{"formula": "Ba2Ag6Ga3", "sg": "P-62m", "xc": "r²SCAN", "states at the Fermi level [per eV per atom]": 0.65}